At the r2SCAN+D3(BJ) level, an isolated sheet of GaSF in R3m (1L) shows a cleavage energy of 0.47 J/m2.